Simulation summary

Task: estimate the optB88-vdW//r2SCAN+rVV10 result for HfCl4 adsorbed on a full inhibitor layer of benzotriazole (bound by benzotriazole + OH* → C6H4N3* + H2O; 2.1 per nm²), less one molecule per cell, on amorphous SiO$_2$ surface bearing 4.1 OH groups per nm² (1.45 nm² cell) (remark: not checked against measurements; one patch of a glass that a learned potential made; the reference layer relaxed to a lower form; the slab has a lower form).
Answer: energy of molecular adsorption, with negative values meaning bound -1.38 eV